First-principles data

With HSE06@PBE, we obtain for the (10-10) surface plane of wurtzite CSi (21.4 Å thick hydrogen-passivated film) a computed band gap of 3.42 eV. As measured, bulk CSi (2H, P63mc) has a band gap of 3.2 eV.
With r2SCAN meta-GGA, we obtain for Au2Cu3PdSn6 in R3 a density of states within about 0.4 eV of the Fermi level of 0.323 states/eV per atom.
Calculations on the Mo_Zr defect in N3Ti2Zr in P-3m1 (1 out of 4) with DFT (PBEsol) yield a lattice constant a of 3.036 Å, a lattice constant c of 7.503 Å, a mean distance from the doped site to its 6 nearest neighbours of 2.221 Å and a change in volume per atom of -1.621 %.
With DFT (PBE), we obtain for Bi4NbTa3 in C2 a density of 13.17 g/cm³, a mean distance to the nearest neighbour of 2.879 Å, a lattice constant a of 5.432 Å, a lattice constant b of 12.57 Å, a lattice constant c of 5.432 Å and a β of the conventional cell of 90.38 °.
With DFT (PBE), we obtain for CoNiSi2 in P4/mmm a density of states within about 0.2 eV of the Fermi level of 0.528 states/eV per atom and a mean Fermi velocity of 4.097 10⁵ m/s.
With SevenNet-0+D3(BJ) (machine-learned potential), we obtain for a 2D form of BiSb3Te6 in Cm (2-layer stack) a cleavage energy of 0.43 J/m².
Calculations on AgAl2NiRu in I4mm with PET-OMat-S (machine-learned potential) yield a volume of 13.9 Å³ per atom.
With DFT (PBEsol), we obtain for the (0 0 1) surface plane of rock-salt HfN in Fm-3m (4.5 Å thick film) (remark: doubtful: it includes the strain energy of another functional's geometry) a surface energy of 1.82 J/m².
With rev-vdW-DF2, we obtain for the (11-20) surface plane of GeSi3Sn2 in P3m1 (8.2 Å thick hydrogen-passivated film) an ionization potential of 4.66 eV.
Calculations on the (11-20) surface plane of CrCuSe2 in R3m (3.7 Å thick film) with r2SCAN meta-GGA yield a net moment of 0.75 μB per atom.
With PBEsol+U, we obtain for Pb substituting for Na in NaMnO2 in P2/c (1 in 8) (remark: doubtful: the moment doesn't fit the electron count, so bands are partly filled on this k-mesh) a computed widest gap near the Fermi level of 1.329 eV and a computed gap between filled and empty levels of 0.000 eV.
Calculations on the (001) surface of Co2Cu3 in Immm (18.4 Å film) with DFT (PBEsol) yield a density of states within about 0.2 eV of the Fermi level of 0.998 states/eV per atom, a spin polarisation near the Fermi level of -66.12 % and a largest spin moment on one atom of 1.698 μB.